Calculated properties

We ran r2SCAN meta-GGA on SnGeO4 (P3_121, trigonal) and found that its total magnetic moment per atom is 0.00 μ_B/atom.
When CaMgAl (Imma) is calculated with r2SCAN meta-GGA, the total magnetic moment per atom is 0.00 μ_B/atom.
When BiMg2MnO6 (P1, triclinic) is calculated with r2SCAN+U, the total magnetic moment per atom is 0.00 μ_B/atom.
When Nd2Rh4Sn3 (Cmce) is calculated with r2SCAN meta-GGA (remark: 4f moments left out), the total magnetic moment per atom is 0.00 μ_B/atom.